1. Bi3S4 in R-3m: r2SCAN+rVV10 mean interband ε2 from 800 to 2500 nm 15
2. HfTi3As4 in P3m1: r2SCAN meta-GGA mean interband ε2 from 800 to 2500 nm 37
3. YScSb in I4/mmm: r2SCAN+rVV10 mean interband ε2 from 800 to 2500 nm 16
4. BaEuPBr in R3m: r2SCAN+rVV10 mean interband ε2 from 800 to 2500 nm 2.7
5. W3MoCr4 in P4/mmm: r2SCAN meta-GGA mean interband ε2 from 800 to 2500 nm 49
6. Sc6C2Bi3 in I4/mmm: r2SCAN meta-GGA mean interband ε2 from 800 to 2500 nm 15
7. CaLaIr4Si4 in P4/mmm: r2SCAN meta-GGA mean interband ε2 from 800 to 2500 nm 21
8. TiMnFe2 in P4/mmm: r2SCAN meta-GGA mean interband ε2 from 800 to 2500 nm 31
9. Ba2Pt6GaGe in R-3m: r2SCAN meta-GGA mean interband ε2 from 800 to 2500 nm 26
10. SrIn2Sn in P21/m: r2SCAN meta-GGA mean interband ε2 from 800 to 2500 nm 31
11. Y2ThRu3 in P-3m1: r2SCAN meta-GGA mean interband ε2 from 800 to 2500 nm 32
12. ZrV2Ga2 in I4/mmm: r2SCAN meta-GGA mean interband ε2 from 800 to 2500 nm 28
13. ScIr2Ga4 in R-3m: r2SCAN meta-GGA mean interband ε2 from 800 to 2500 nm 18
14. ScRuIrGa in Pmmm: r2SCAN meta-GGA mean interband ε2 from 800 to 2500 nm 17
15. Ca3Pt7B2 in R-3m: r2SCAN meta-GGA mean interband ε2 from 800 to 2500 nm 44
16. Ti3Te4Se2 in P3m1: r2SCAN+rVV10 mean interband ε2 from 800 to 2500 nm 21
17. MoRu6Ga5 in Immm: r2SCAN meta-GGA mean interband ε2 from 800 to 2500 nm 32
18. HfNiP in P63/mmc: r2SCAN meta-GGA mean interband ε2 from 800 to 2500 nm 15
19. SrPt2Ge in Pnma: r2SCAN meta-GGA mean interband ε2 from 800 to 2500 nm 23
20. Mn4AlSiC2 in P-6m2: r2SCAN meta-GGA mean interband ε2 from 800 to 2500 nm 27
21. Sc4SnAsTe2 in P2/m: r2SCAN meta-GGA mean interband ε2 from 800 to 2500 nm 9.8
22. La6NiRuIn2 in R-3: r2SCAN meta-GGA mean interband ε2 from 800 to 2500 nm 39
23. ScPd4In in C2/m: r2SCAN meta-GGA mean interband ε2 from 800 to 2500 nm 34
24. MnPd7As2 in I4/mmm: r2SCAN meta-GGA mean interband ε2 from 800 to 2500 nm 31